Computed values

With optPBE-vdW, we obtain for Co incorporated on the Be sublattice in B3 beryllium sulphide (1/27 substitution) a net spin moment of the cell of 3 μB and a largest spin moment on one atom of 2.184 μB.
Calculations on tetragonal Ca2Mg3Y (P4/mmm) with PET-OMat-S (machine-learned potential) yield a formation energy of -0.08 eV/atom.
With PBEsol, we obtain for the (10-10) surface of La3RhAl3Sn2 (P-62m) (19.3 Å film) a work function of 3.14 eV.
Calculations on FeAuZn (P4/nmm) with SevenNet-l3i5 (machine-learned potential) (remark: doubtful: it relaxed to a cell whose proportions differ from the given one's by over 8%) yield a shear modulus (Hill average) of 19.49 GPa, a Young's modulus (Hill average) of 55.54 GPa, an elastic constant C11 of 146.3 GPa, an elastic constant C12 of 123.0 GPa, an elastic constant C13 of 111.2 GPa and an elastic constant C33 of 131.8 GPa.
With PET-OMAD-S (machine-learned potential), we obtain for the (001) surface of monoclinic HfTa6Mo2 (C2/m) (9.4-Å-thick slab) a surface energy of 2.77 J/m2.
With optB88-vdW, we obtain for the (11-20) surface of hexagonal Ir3Co (P-6m2) (8.1-Å-thick slab) a work function of 4.59 eV.
With rVV10, we obtain for a neutral W vacancy (8-fold site) in W6PCl17 (Imm2) (24-atom cell) a calculated gap between filled and empty levels of 0.000 eV.
Calculations on a neutral missing Cl atom in monoclinic GdH2O2Cl (P21/m) (24-atom simulation cell) with PBEsol yield a net spin moment of the cell of 27 μB and a largest spin moment on one atom of 6.773 μB.
With SevenNet-0 (machine-learned potential), we obtain for a neutral Cr-on-Al antisite in cubic CrAl (Fd-3m) (Cr-rich limit, 32-atom supercell) a formation energy of -0.20 eV.
Calculations on orthorhombic ScNiP (Pnma) with MACE-MPA-0 (machine-learned potential) yield a formation energy of -1.20 eV/atom.
Calculations on orthorhombic HfTi2SiO8 (Cmmm) with HSE06 yield a median energy of the optical transitions of 8.574 eV.
With rMS-RPBEl, we obtain for a neutral missing Se atom (next to 2 Mg and 2 Mn) in monoclinic Mg2MnSe3 (Cm) (30-atom simulation cell) (remark: not the ground state) a net spin moment of the cell of 25 μB and a largest spin moment on one atom of 4.474 μB.